DFT results

formula	system	functional	remark	lower limit of the stable charge states [e]
A-La2O3	Au replacing La	DFT-HSE06	a further charge may be stable	-4